First-principles data

According to r2SCAN+rVV10, the (11-20) face of SrFeO6I in P312 (7.8 Å film) (remark: not the ground state) has a net spin moment of 0.41 μB per atom.
According to r2SCAN, Ag replacing Pb (Ag_Pb) (7-fold site) in Pb3Zr2TiO9 in Cm (1 in 9) has a lattice parameter along the a axis of 5.808 Å, a unit cell dimension b of 17.20 Å, a c lattice constant of 4.193 Å, an avg. dopant–NN distance (7 neighbors) of 2.579 Å and a per-atom volume change ΔV/V0 of -0.525 %.
At the HSE06 level, Zn2ZrF8 in C2/m shows a smallest interatomic separation of 1.973 Å.
At the HSE12s level, RhSn2 in Fm-3m shows a computed Eg of 0.00 eV. In experiments on RhSn2 (C16, I4/mcm), the band gap is 0 eV (a metal, no gap).
At the MGGAC level, a neutral Pb-site vacancy (V_Pb) (next to 2 S and 2 Se) in PbCd3S3Se in Cm (32-atom cell) (remark: doubtful) shows a net μ_spin per cell of 0.276 μ_B and a maximum spin magnetic moment on a single atom of 0.028 μ_B.
At the HSE06 level, the (001) face of Ag4Cu in P4/nmm (19.1 Å film) (remark: doubtful: it includes the strain energy of another functional's geometry) shows a surface energy γ of 0.87 J/m².
According to HSE06, the (001) face of TiW2 in I4/mmm (19.0 Å film) has a DOS within ~0.2 eV of EF of 0.786 states/eV per atom.
According to r2SCAN, a neutral Ru-on-Rh antisite defect (Ru_Rh) in RuRh4 in C2/m (30-atom cell) has a mean outward displacement of first-shell atoms from the defect site of -0.014 Å and a greatest distance moved by any host atom of 0.025 Å.
At the HSE06+D3 level, Bi2TeSeS in C2/m shows an average distance between Te and its 3 nearest neighbours of 3.012 Å and an average distance between Se and its 3 nearest neighbours of 2.836 Å.
At the r2SCAN+D3(BJ) level, a sheet of TaO2I in Cmcm (2 layers) shows a hole eff. mass (directional harmonic avg.) of 0.619 mₑ.
According to r2SCAN, O replacing N (O_N) (next to 6 In) in In6GaN7 in R-3 (7.14% O) has a lattice parameter along the a axis of 8.653 Å, a c lattice constant of 8.007 Å, an avg. dopant–NN distance (6 neighbors) of 2.370 Å and a per-atom volume change ΔV/V0 of 1.541 %.
At the TPSSh level, N substituting for O (next to 2 Cd and 2 Sn) in MgCd2Sn3O6 in P1 (1 in 12) (remark: doubtful: the moment doesn't fit the electron count, so bands are partly filled on this k-mesh) shows a computed largest Eg near the Fermi energy of 1.432 eV, a computed gap between the highest occupied and lowest unoccupied levels of 0.000 eV, a net μ_spin per cell of 0.750 μ_B and a maximum spin magnetic moment on a single atom of 0.247 μ_B.
According to MS0, a neutral Y interstitial in YHBrI in R3m (28-atom cell) has a net μ_spin per cell of 3 μ_B and a maximum spin magnetic moment on a single atom of 0.792 μ_B.
At the r2SCAN+rVV10 level, Na3CrSiCO7 in P2_1/m shows a computed Eg of 2.73 eV.
At the HSE06 level, Ta replacing Sr (Ta_Sr) in SrLaSi4 in I-4m2 (1 in 9) (remark: doubtful: it includes the strain energy of another functional's geometry) shows a ΔE_sub of 3.34 eV.
According to HSE06, Mg4ZrTi3O12 in P-1 has a hole eff. mass (directional harmonic avg.) of 0.783 mₑ.